Simulation summary

1. K2BaAcF8 (I-4m2): r²SCAN magnetisation 0.051 T, spin polarisation at Fermi level -100 %
2. barium cadmium uranium oxide Ba2CdUO6 (Fm-3m): r²SCAN shear modulus 49.4 GPa, Young's modulus 129 GPa, Poisson ratio 0.31, density 7.40 g/cm³, hydrostatic bulk modulus 115 GPa, universal anisotropy index 0.03
3. C18H26MgN8O10S2 (P-1): r²SCAN+rVV10 field gradient Vzz (Mg) -0.62 ×10²¹ V/m², field gradient's asymmetry (Mg) 0.94, quadrupole coupling size (Mg) 2.97 MHz, highest NQR line (Mg) 0.792 MHz, field gradient Vzz (S) -23.8 ×10²¹ V/m², field gradient's asymmetry (S) 0.86
4. sodium mercury manganese bromide Na2HgMnBr6 (R3): r²SCAN+U+rVV10 distance to the next valence band of its spin 0.18 eV
5. zirconium iron nitride Zr4FeN2 (Cmcm): r²SCAN plasma frequency 2.03 eV, rms Fermi velocity 2.43 ×10⁵ m/s, resistivity times mean free path 30.8 ×10⁻¹⁶ Ω m², lowest plasma frequency 0.99 eV, highest plasma frequency 2.74 eV, resistivity times mean free path along best axis 17.9 ×10⁻¹⁶ Ω m²
6. nickel selenide NiSe (R-3m): r²SCAN+rVV10 mean Bader charge (Ni) 0.34 e, mean Bader charge (Se) -0.34 e
7. Cu-Hf-Ga compound Cu2HfGa (P63/mmc): r²SCAN unscreened plasma energy of free electrons 4.03 eV, least unscreened plasma energy over polarisations 3.80 eV, lowest plasmon 14.58 eV, sunlight absorbed by an opaque piece 49 %, daylight through a 10 nm film 20 %, width of hyperbolic range 0.00 eV
8. niobium iron boride NbFe2B2 (I4/mmm): r²SCAN field gradient Vzz (Nb) -4.15 ×10²¹ V/m², field gradient's asymmetry (Nb) 0.00, quadrupole coupling size (Nb) 32.1 MHz, highest NQR line (Nb) 5.35 MHz, field gradient Vzz (Fe) 0.98 ×10²¹ V/m², field gradient's asymmetry (Fe) 0.26
9. Cs2GeTeS2 (C2/m): r²SCAN+rVV10 nearest neighbours (Ge–S) 2.16 Å, nearest neighbours (Ge–Te) 2.52 Å, nearest neighbours (Cs–S) 3.43 Å
10. BaH2Br4 (Fdd2): r²SCAN+rVV10 shifted to the HSE06 gap onset of direct absorption at 1 per μm 5.68 eV, theoretical onset above band gap 0.22 eV, onset of direct absorption at 10 per μm 6.03 eV, direct absorption at 589 nm 0.00 per μm, efficiency of an ideal solar cell 0.5 μm thick by direct absorption 0.0 %
11. NiS6F2 (C2/m): r²SCAN+rVV10 bulk over shear modulus 2.05, longitudinal sound speed 3.76 km/s, transverse sound speed 2.04 km/s, mean sound speed 2.28 km/s, Debye temperature 256 K, minimum lattice thermal conductivity 0.62 W/(m K)
12. rubidium thallium titanium iodide RbTl2TiI6 (P1): r²SCAN+U+rVV10 volume 44 Å³ per atom
13. scandium nickel silicide Sc2Ni3Si5 (Cmc21): r²SCAN colour CIELAB (L*) 78, colour CIELAB (a*) -1, colour CIELAB (b*) -1, colour CIELAB (C*) 1
14. C10H24AlNO (P-1): r²SCAN+rVV10 mean electron effective mass 1.70 electron masses
15. zirconium titanium copper silicide ZrTiCu2Si4 (P4mm): r²SCAN (remark: metallic, and in good metals electrons carry most of the heat) electronic thermal conductivity by Wiedemann Franz at 300 K 23 W/(m K), bulk over shear modulus 1.48, longitudinal sound speed 6.99 km/s, transverse sound speed 4.17 km/s, mean sound speed 4.61 km/s, Debye temperature 563 K, minimum lattice thermal conductivity 1.4 W/(m K)
16. Y-Cu-Zn compound Y4Cu3Zn (Pmmm): r²SCAN absorption of a small sphere in water (400 to 700 nm) 26 μm²/μm³, absorption of a small sphere in water (700 to 1350 nm) 8.1 μm²/μm³
17. SnTa2Te4 (P21/c): r²SCAN+rVV10 elastic constant (C44) 12.3 GPa, elastic constant (C55) 5.9 GPa, elastic constant (C66) 56.4 GPa, elastic constant (C15) -1.6 GPa, elastic constant (C25) 2.6 GPa, elastic constant (C35) 0.0 GPa
18. nickel indium sulfide NiIn10S10 (Pbam): r²SCAN shifted to the HSE06 gap refractive index at 589 nm (along a) 3.90, refractive index at 589 nm (along b) 3.51, refractive index at 589 nm (along c) 3.02
19. Ti-Fe-Pd compound TiFePd6 (P4/mmm): r²SCAN volume 15 Å³ per atom
20. KBePaS4 (P21/m): r²SCAN shifted to the HSE06 gap refractive index at 589 nm (perpendicular to the ab plane) 2.56, refractive index at 589 nm (along a) 3.06, refractive index at 589 nm (along b) 3.64
21. AgPdTeO6 (P-31c): r²SCAN states at the Fermi level 0.32 per eV per atom
22. Ca-Ag-Zn compound Ca2Ag3Zn4 (Fmmm): r²SCAN interband ε2 (0.5 eV) 133, interband ε2 (0.75 eV) 81, interband ε2 (1 eV) 45, interband ε2 (1.25 eV) 29, interband ε2 (1.5 eV) 20, interband ε2 (2 eV) 10
23. Sc-Zn-Ga compound ScZnGa (P-6m2): r²SCAN colour CIELAB (L*) 74, colour CIELAB (a*) 1, colour CIELAB (b*) 5, colour CIELAB (C*) 5
24. strontium cerium manganese oxide Sr2CeMnO6 (P21/c): r²SCAN+U theoretical band gap 2.6 eV